Simulation summary

formula, system, functional, remark, result
clean (111) facet of Cu, "inhibitor layer of ethanol (bound by EtOH → C2H5O* + ½ H2), slab cell with a surface area of 1.48 nm²", RPBE//r2SCAN+rVV10, r2SCAN+rVV10 missed its lab check on layers' densities and losses, mean reaction energy of the molecules added between 0 and 0.7 per nm² 0.53 eV; mean reaction energy of the molecules added between 0.7 and 1.3 per nm² 0.59 eV; mean reaction energy of the molecules added between 1.3 and 2 per nm² 0.63 eV; mean reaction energy of the molecules added between 2 and 2.7 per nm² 0.69 eV; mean reaction energy of the molecules added between 2.7 and 3.4 per nm² 0.76 eV; mean reaction energy of the molecules added between 3.4 and 4 per nm² 0.72 eV
clean anatase TiO2(101) surface, "ordered monolayer of the thiol C11H24S (R-SH → RS* + H*, R = undecyl, H* on a surface anion)", rev-vdW-DF2, "not checked against measurements; a small difference, which magnifies errors; at one density or more, protons moved, so the layer isn't quite the equation's product", reaction energy per additional molecule as coverage goes from 2.58 to 3.45 nm⁻² (negative if favourable) -1.2 eV; reaction energy per additional molecule as coverage goes from 3.45 to 5.17 nm⁻² (negative if favourable) -1.6 eV
amorphous Al2O3 with 7.2 OH per 100 Å² of surface, "inhibitor layer of butylsilane (bound by SiH3(nBu) + H* → SiC4H11* + H2), slab cell with a surface area of 1.11 nm²", optB88-vdW//r2SCAN+rVV10, r2SCAN+rVV10 missed its lab check on layers' densities and losses; one patch of a glass that a learned potential made; sensitive to the site; the slab has a lower form, mean reaction energy of the molecules added between 0 and 0.9 per nm² -1.66 eV; mean reaction energy of the molecules added between 0.9 and 1.8 per nm² -1.77 eV; mean reaction energy of the molecules added between 1.8 and 2.7 per nm² -1.34 eV; mean reaction energy of the molecules added between 2.7 and 3.6 per nm² -1.34 eV
clean Ta(110) single-crystal surface, "ordered monolayer of the phosphonic acid C10H6F17O3P (R-PO(OH)2 → RPO3H* + ½ H2, R = 1H,1H,2H,2H-perfluorodecyl)", BEEF-vdW on rev-vdW-DF2 geometries, "not checked against measurements; a small difference, which magnifies errors", reaction energy per additional molecule as coverage goes from 2.61 to 3.26 nm⁻² (negative if favourable) -2.8 eV; reaction energy per additional molecule as coverage goes from 3.26 to 3.72 nm⁻² (negative if favourable) -3.8 eV
bare wurtzite ZnO(10-10), "ordered monolayer of the phosphonic acid C18H39O3P (R-PO(OH)2 → RPO3H* + H*, R = octadecyl, H* on a surface anion)", rev-vdW-DF2, "not checked against measurements; a small difference, which magnifies errors; at one density or more, protons moved, so the layer isn't quite the equation's product", reaction energy per additional molecule as coverage goes from 2.39 to 2.98 nm⁻² (negative if favourable) -4.3 eV
"bare (010) surface plane of NiSi (Pnma indexing, shortest cell edge along b)", "inhibitor layer of aniline (bound by aniline → C6H6N* + H*), slab cell with a surface area of 1.13 nm²", RPBE//r2SCAN+rVV10, r2SCAN+rVV10 missed its lab check on layers' densities and losses; the slab has a lower form, mean reaction energy of the molecules added between 0 and 0.9 per nm² -0.50 eV; mean reaction energy of the molecules added between 0.9 and 1.8 per nm² -0.14 eV; mean reaction energy of the molecules added between 1.8 and 2.7 per nm² 0.84 eV; mean reaction energy of the molecules added between 2.7 and 3.5 per nm² 1.20 eV
clean W(110) single-crystal surface, "ordered monolayer of the amine C12H27N (R-NH2 → RNH2*, R = dodecyl)", BEEF-vdW on rev-vdW-DF2 geometries, "not checked against measurements; a small difference, which magnifies errors", reaction energy per additional molecule as coverage goes from 3.54 to 4.04 nm⁻² (negative if favourable) -0.6 eV; reaction energy per additional molecule as coverage goes from 4.04 to 4.72 nm⁻² (negative if favourable) -2.6 eV
bare (-111) surface of the monoclinic polymorph of HfO2, "ordered monolayer of the sulfonic acid C12H26O3S (R-SO3H → RSO3* + H*, R = dodecyl, H* on a surface anion)", optB88-vdW on rev-vdW-DF2 geometries, "not checked against measurements; a small difference, which magnifies errors", reaction energy per additional molecule as coverage goes from 2.29 to 4.58 nm⁻² (negative if favourable) -2.9 eV
clean (0001) facet of Ru, "inhibitor layer of 1-octanethiol (bound by OctSH → C8H17S* + ½ H2), slab cell with a surface area of 1.57 nm²", optB88-vdW//r2SCAN+rVV10, r2SCAN+rVV10 missed its lab check on layers' densities and losses, mean reaction energy of the molecules added between 3.8 and 4.4 per nm² -2.83 eV; mean reaction energy of the molecules added between 4.4 and 5.1 per nm² -2.24 eV; mean reaction energy of the molecules added between 5.1 and 5.7 per nm² -2.58 eV; mean reaction energy of the molecules added between 5.7 and 6.3 per nm² 0.66 eV
pristine TiN(100), "inhibitor layer of butylamine (bound by BuNH2 → C4H10N* + ½ H2), slab cell with a surface area of 1.78 nm²", rev-vdW-DF2//r2SCAN+rVV10, r2SCAN+rVV10 missed its lab check on layers' densities and losses; its electronic state is in doubt, mean reaction energy of the molecules added between 5.6 and 6.2 per nm² 0.26 eV
wurtzite CoO(0001) with 5.7 bridging OH per nm² (a model of cobalt's native oxide), "inhibitor layer of butanethiol (bound by BuSH + OH* → C4H9S* + H2O), 1.40 nm² cell", r2SCAN+rVV10, this method missed its lab check on layers' densities and losses, mean reaction energy of the molecules added between 0 and 0.7 per nm² -0.87 eV; mean reaction energy of the molecules added between 0.7 and 1.4 per nm² -0.88 eV; mean reaction energy of the molecules added between 1.4 and 2.1 per nm² -0.87 eV; mean reaction energy of the molecules added between 2.1 and 2.8 per nm² -0.81 eV; mean reaction energy of the molecules added between 2.8 and 3.6 per nm² -0.14 eV; mean reaction energy of the molecules added between 3.6 and 4.3 per nm² -0.86 eV
amorphous SiO2 with 4.1 OH per 100 Å² of surface, "inhibitor layer of trimethoxy(propyl)silane (bound by Si(nPr)(OMe)3 + H* → SiC5H13O2* + CH4O), slab cell with a surface area of 1.45 nm²", HSE06-D3(BJ)//r2SCAN+rVV10, r2SCAN+rVV10 missed its lab check on layers' densities and losses; one patch of a glass that a learned potential made; the slab has a lower form; this layer may not form, mean reaction energy of the molecules added between 0 and 0.7 per nm² -1.10 eV; mean reaction energy of the molecules added between 0.7 and 1.4 per nm² -0.85 eV; mean reaction energy of the molecules added between 1.4 and 2.1 per nm² -0.54 eV; mean reaction energy of the molecules added between 2.1 and 2.8 per nm² -0.50 eV; mean reaction energy of the molecules added between 2.8 and 3.4 per nm² 1.18 eV
bare Cu2O(111), "ordered monolayer of the carboxylic acid C9H18O2 (R-COOH → RCOO* + H*, R = octyl, H* on a surface anion)", optB88-vdW on rev-vdW-DF2 geometries, "not checked against measurements; a non-stoichiometric surface may be more stable; a small difference, which magnifies errors; at one density or more, not every molecule is bonded to the surface; at one density or more, protons moved, so the layer isn't quite the equation's product; at one density or more, includes a rearrangement of the surface", reaction energy per additional molecule as coverage goes from 3.23 to 4.84 nm⁻² (negative if favourable) -1.9 eV
clean (110) facet of Mo, "inhibitor layer of benzaldehyde (bound by benzaldehyde → C7H5O* + ½ H2), slab cell with a surface area of 1.54 nm²", RPBE//r2SCAN+rVV10, r2SCAN+rVV10 missed its lab check on layers' densities and losses, mean reaction energy of the molecules added between 0 and 0.7 per nm² -1.67 eV; mean reaction energy of the molecules added between 0.7 and 1.3 per nm² -1.34 eV; mean reaction energy of the molecules added between 1.3 and 2 per nm² -1.11 eV; mean reaction energy of the molecules added between 2 and 2.6 per nm² 0.03 eV
(2×1)-reconstructed Si(100) with each dimer capped by one OH and one H (OH groups all on the same side of the row), "inhibitor layer of butanethiol (bound by BuSH + OH* → C4H9S* + H2O), slab cell with a surface area of 1.18 nm²", ωB97M-V//r2SCAN+rVV10, r2SCAN+rVV10 missed its lab check on layers' densities and losses; this layer may not form, mean reaction energy of the molecules added between 0 and 0.8 per nm² -0.24 eV; mean reaction energy of the molecules added between 0.8 and 1.7 per nm² -0.27 eV; mean reaction energy of the molecules added between 1.7 and 2.5 per nm² -0.19 eV; mean reaction energy of the molecules added between 2.5 and 3.4 per nm² -0.21 eV
clean Au(111) single-crystal surface, "ordered monolayer of the carboxylic acid C13H26O2 (R-COOH → RCOO* + ½ H2, R = dodecyl)", rev-vdW-DF2, "not checked against measurements; without the herringbone reconstruction; a small difference, which magnifies errors", reaction energy per additional molecule as coverage goes from 3.92 to 4.58 nm⁻² (negative if favourable) -0.8 eV; reaction energy per additional molecule as coverage goes from 4.58 to 5.49 nm⁻² (negative if favourable) -1.0 eV